First-principles data

The reaction AlMe3 → C3H8Al* + H* (by C-H scission; AlMe3 = trimethylaluminium) at a full inhibitor layer of butanethiol (bound by BuSH → C4H9S* + ½ H2; 5.7 per nm²), less one molecule per cell, on bare Ru(0001) (1.57 nm² cell, gas at 10 Pa) was studied in transition-state theory on rev-vdW-DF2//r2SCAN+rVV10 (remark: not checked against measurements; from a constrained structure, not a true saddle; the top may be a constrained point on the way into the layer; with estimated vibrations), where its Arrhenius activation energy Ea with the adsorbed state as initial state, T = 250 °C equals 0.29 eV, its log10(k/s⁻¹) from the adsorbed state at 250 °C equals 7.7 and its log10 γ (γ = reaction probability per collision) at 250 °C equals -5.7.
A Ta atom (in Cl3H2NTa; bonded to N and 3 Cl, and to N of the surface) of the adsorbed product of the step N-TaCl4* + NH3 → N-TaCl3(NH2)* + HCl (earlier: TaCl5 binds at N-H and loses Cl as HCl) on β-Si3N4(0001) with 6.0 NH2 and 6.0 NH per nm² (coverage 0.67 per nm²) was studied in HSE06 ΔSCF on r2SCAN+rVV10 geometries (remark: its lab check passed, but had no case like this; its calibration, in a metal, may not carry over; the product may have lower forms; less sure for a transition metal in a compound), where its Ta 4f7/2 core-electron binding energy (CEBE) from the adsorbate-free substrate's vacuum level on a scale anchored to one measured line equals 29.09 eV.